Calculated properties

[r2SCAN] Mg2BeO3 in P-62m: magnetic moment = 0.00 μB per atom
[r2SCAN+rVV10] NiCu4P2 in Pbcm: magnetic moment = 0.00 μB per atom
[HSE06] ZnNi3O4 in Pm-3m: magnetic moment = 0.00 μB per atom
[r2SCAN] Zn3MoO5 in P1 (remark: the magnetic order is undecided): magnetic moment = 0.00 μB per atom
[r2SCAN+rVV10] ZnGaSi2P4 in C2: magnetic moment = 0.00 μB per atom
[r2SCAN] Y2HfSi in Pbcm (remark: the magnetic order is undecided): magnetic moment = 0.00 μB per atom
[r2SCAN+rVV10] ZnIn2SnSb4 in I-4: magnetic moment = 0.00 μB per atom
[r2SCAN] Mn3CAs in P-4m2: magnetic moment = 0.00 μB per atom
[r2SCAN] LaNdCo2 in R3m (remark: 4f moments left out): magnetic moment = 0.00 μB per atom
[PBEsol] MoCr3H4 in P6_3/mmc: magnetic moment = 0.00 μB per atom
[r2SCAN+U] Fe3RhO6 in R3: magnetic moment = 0.50 μB per atom
[r2SCAN+rVV10] YZr2Te3 in P-6m2 (remark: the magnetic order is undecided): magnetic moment = 0.14 μB per atom
[r2SCAN+rVV10] W3S7 in P1: magnetic moment = 0.00 μB per atom
[HSE06] ZnMn4O5 in I-4: magnetic moment = 0.00 μB per atom
[r2SCAN+rVV10] VCo in Pm-3m: magnetic moment = 0.98 μB per atom
[r2SCAN] ordered Ba0.6Ca0.4O in P-3m1: magnetic moment = 0.00 μB per atom